Computed values

RPBE gives a sheet of InGa3S4 (remark: doubtful) an electron affinity of 3.91 eV. DFT-PBE gives the (001) surface of galena (PbS) (Fm-3m) (11.8 Å film) a surface energy of 0.15 J/m². DFT-PBEsol predicts that Ta2Nb2C3 (R3m) has a density of states within about 0.4 eV of the Fermi level of 0.384 states/eV per atom. optB88-vdW predicts that PtGa4 (Ccce, no. 68) (remark: doubtful: it includes the strain energy of another functional's geometry) has a formation energy of -0.26 eV per atom. DFT (LDA) predicts that Nb2AsP(010) surface (Imm2, no. 44) (6.8 Å thick film) has a work function of 4.84 eV. revPBE gives TaNb2Co3Ge2Si (Amm2, no. 38) (remark: doubtful: the average over energy may be far from the value at the Fermi level itself, and can even change the other way) a density of states within about 0.4 eV of the Fermi level of 0.802 states/eV per atom. MACE-MPA-0 (machine-learned potential) predicts that Sn-site Sb in romarchite (tin monoxide) (site fraction 1/16) (remark: doubtful: it includes the strain energy of another functional's geometry) has a substitution energy of 1.00 eV. DFT-PBE predicts that a neutral C vacancy (next to 6 Ta) in Ta2NbC3 (P-3m1) (24-atom cell) has a density of states within about 0.4 eV of the Fermi level of 0.366 states/eV per atom. DFT-PBE gives a (001) film of NiGe (nickel germanide) (approx. thickness 9 Å, Al instead of the outermost Ge) (remark: doubtful) a density of states within about 0.2 eV of the Fermi level of 0.409 states/eV per atom. MS2 predicts that N-site S (next to 1 Cr and 3 Fe) in CrFeN2 (P3m1, no. 156) (S doping level: 25%) has a density of states within about 0.4 eV of the Fermi level of 0.454 states/eV per atom, a spin polarisation near the Fermi level of 0.29 %, a net spin moment of the cell of 4.851 μB and a largest spin moment on one atom of 1.859 μB. DFT-PBE gives FeCo2Pt(110) surface (Pmmm, no. 47) (6.3 Å thick film) a work function of 4.83 eV. DFT-PBE gives a neutral Fe-on-Mg antisite (site 3 of 3) in Mg6CdFeO8 (P4/mmm) (32-atom cell) a density of states within about 0.4 eV of the Fermi level of 0.184 states/eV per atom, a spin polarisation near the Fermi level of -92.97 %, a net spin moment of the cell of 12 μB and a largest spin moment on one atom of 3.608 μB.